Computed values

r²SCAN on r²SCAN+rVV10 geometries predicts that a surface Hf atom (bonded to 6 O and H, and to C of the adsorbate; 1.8 Å below the adsorbate-free surface's top heavy atom) beside the adsorbed product of the step O-H* + Hf(MeCp)2Me(OMe) → O-Hf(MeCp)Me(OMe)* + MeCpH on HfO2(-111) (monoclinic, hydroxylated, 2.3 terminal OH nm⁻² + 2.3 bridging OH nm⁻²) (surface coverage 0.76 nm⁻²) (remark: the product may have lower forms) has a ground-state partial charge on Hf from Bader analysis of 2.63 e and a Bader charge of Hf with the core hole (hole charge included) of 2.76 e. r2SCAN gives Sb on Hf's site in HfZrO4 [Pc] (polar orthorhombic phase, Hf and Zr in alternate (001) planes, charge +1) a Bader charge of one Hf atom 3.5 Å from the defect center of 2.65 e, a Bader charge of one O atom 3.5 Å from the defect center of -1.31 e, a Bader charge of one Zr atom 3.6 Å from the defect center of 2.68 e, a Bader charge of one Zr atom 3.7 Å from the defect center of 2.68 e and a Bader charge of one O atom 4.5 Å from the defect center of -1.34 e. r2SCAN predicts that a complex of Hf at the Si position and F at an interstitial site in alpha-quartz silica [P3_221] (charge -1, atom: Hf with 4 O at 1.95 to 2.00 Å and 1 F at 2.00 Å, part of the defect) has a ground-state q_Bader(Hf) of 2.64 e. r²SCAN on r²SCAN+rVV10 geometries gives a Hf atom (bonded to 4 O) of gaseous tetrakis(tert-butoxo)hafnium (Hf(OtBu)4) (isolated-molecule calculation) a ground-state partial charge on Hf from Bader analysis of 2.55 e and a Bader charge of Hf with the core hole (hole charge included) of 2.69 e. r²SCAN on r²SCAN+rVV10 geometries predicts that a Hf atom (bonded to 4 I, and to O of the surface) of intact adsorbed HfI4 on TiN(111), with a full layer of O in the places of the next N, and H on one O in three (coverage 1.08 per nm²) (remark: an idealized termination) has a ground-state partial charge on Hf from Bader analysis of 2.12 e, a Bader charge of Hf with the core hole (hole charge included) of 1.79 e and a ΔN_Bader of the adsorbate (core-hole state minus ground state, overestimates charge transfer) of 0.90. r2SCAN predicts that brittle cleavage along a (111) sheet of Hf solutes occupying Al lattice sites in aluminum [Fm-3m] (hafnium sheet concentration 3.63/nm², equivalent to 1 in every 4 primitive planar cells, neutral supercell, split at an interlayer distance of 2.30 Å and then relaxed, Hf on the exposed face) has a q_Bader(Hf) of 0.72 e, a d_min(Hf-Al) of 2.805 Å and a height of hafnium relative to the outermost substrate atom of -0.26 Å. r2SCAN predicts that a Hf atom (bonded to 7 O at 2.00 to 2.29 Å; 5.5 Å into the monoclinic HfO2(010) from the electrode's outer plane) in a stack of monoclinic HfO2(010) between TiN(001) electrodes with 3.7 more O per nm² (remark: one small model of the interface) has a Bader partial charge q of hafnium (ground state) of 2.74 e. r²SCAN on r²SCAN+rVV10 geometries predicts that a Hf atom (in Cl3Hf; bonded to 3 Cl, and to 2 N and Ga of the surface) of the adsorbed product of the step HfCl4 → HfCl3* + Cl* on bare GaN(10-10) (coverage 1.01 per nm²) (remark: the product may have lower forms) has a ground-state partial charge on Hf from Bader analysis of 2.36 e. r2SCAN gives a Hf atom (bonded to 7 O at 2.01 to 2.28 Å; 5.5 Å into the monoclinic HfO2(010) from the electrode's outer plane) in a stack of monoclinic HfO2(010) between W(110) electrodes (remark: one small model of the interface) a Bader partial charge q of hafnium (ground state) of 2.72 e. r²SCAN on r²SCAN+rVV10 geometries gives a Hf atom (in C6H18HfN3; bonded to 3 N, and to O of the surface) of the adsorbed product of the step O-H* + Hf(NMe2)4 → O-Hf(NMe2)3* + HNMe2 on Si0.5Ge0.5(100), with OH on each dimer's Si and H on its Ge, on alternate sides of the row (coverage 0.82 per nm²) (remark: one random arrangement of the alloy; the product may have lower forms) a ground-state partial charge on Hf from Bader analysis of 2.37 e, a Bader charge of Hf with the core hole (hole charge included) of 2.39 e and a ΔN_Bader of the adsorbate (core-hole state minus ground state, overestimates charge transfer) of 0.22. r²SCAN on r²SCAN+rVV10 geometries predicts that a Hf atom (in C13H17HfO; bonded to O and 6 C, and to 3 O of the surface) of the adsorbed product of the step O-H* + Hf(MeCp)2Me(OMe) → O-Hf(MeCp)2(OMe)* + CH4 on α-Al2O3 (0001) (hydroxylated, bridging OH: 15.3 nm⁻²) (surface coverage 0.73 nm⁻²) (remark: the product may have lower forms) has a ground-state partial charge on Hf from Bader analysis of 2.44 e, a Bader charge of Hf with the core hole (hole charge included) of 2.40 e and a ΔN_Bader of the adsorbate (core-hole state minus ground state, overestimates charge transfer) of 0.29. r²SCAN on r²SCAN+rVV10 geometries predicts that a Hf atom (in Cl3Hf; bonded to 3 Cl, and to 2 N of the surface) of the adsorbed product of the step N-H* + HfCl4 → N-HfCl3* + HCl on AlN(10-10), with one NH2 on each top Al and one H on each top N (coverage 1.08 per nm²) (remark: the product may have lower forms) has a ground-state partial charge on Hf from Bader analysis of 2.36 e, a Bader charge of Hf with the core hole (hole charge included) of 2.38 e and a ΔN_Bader of the adsorbate (core-hole state minus ground state, overestimates charge transfer) of 0.45.